crystalline HfN on an amorphous HfO2 substrate, with 4.5 O/nm² at the interface / r²SCAN (remark: a learned potential made the glass; this method failed its lab check) / WF_eff 3.784 eV
Ga2AsSb(001) with a MoNi4 overlayer / r²SCAN / interface energy per unit area 0.50 J/m^2
Fd-3m YNi2(111) on Ibam SiSe2(010) / r2SCAN+rVV10 (remark: this method failed a lab check: work of separation) / work per unit area to separate the interface into two free surfaces 2.31 J/m^2
interface between amorphous Ba0.5Ge0.5O1.09N0.27 and GaN / r²SCAN (remark: a learned potential made the glass) / dielectric film density 4.748 g/cm3 / ε_inf (insulator) 3.247
Si2CN4(100)/HgCdO2(11-1) stack / r2SCAN+rVV10 / work per unit area to separate the interface into two free surfaces 1.45 J/m^2 / closest atomic contact across the interface 1.69 Å / interfacial dipole shift 1.80 eV
interface between amorphous Ba0.6Y0.4O1.2 and SiGe3 / dielectric-dependent PBE0 (remark: a learned potential made the glass; this method failed its lab check) / calculated Eg of the dielectric 4.424 eV
P-6m2 MoP(10-10) on I4/mmm TiGa3(112) / r2SCAN+rVV10 / work per unit area to separate the interface into two free surfaces 2.62 J/m^2 / closest atomic contact across the interface 2.38 Å / work function difference (MoP minus TiGa3) 1.25 eV
InTa on amorphous ZrO2 / r²SCAN (remark: a learned potential made the glass; this method failed a lab check: effective work function on HfO₂) / WF_eff 4.008 eV
I41/amd Mo2N(001) on Fm-3m VN(100) / r2SCAN+rVV10 / work per unit area to separate the interface into two free surfaces 3.56 J/m^2 / closest atomic contact across the interface 2.08 Å / work function difference (Mo2N minus VN) -0.01 eV
P-6m2 LiPd(10-10) on Cm AlGa3N4(010) [wurtzite (11-20)] / r2SCAN+rVV10 with HSE06 band edges (remark: this method failed a lab check: a barrier's change between two metals on one substrate) / φBn 1.53 eV / φBp 2.20 eV
the interface of GaP on Si(001) / HSE / VBM of GaP relative to Si -0.76 eV / CBM of GaP relative to Si 0.32 eV
P6/mmm TaB2(10-11) on I41/amd TbPO4(100) / r2SCAN+rVV10 / closest atomic contact across the interface 1.57 Å / interfacial dipole shift 0.24 eV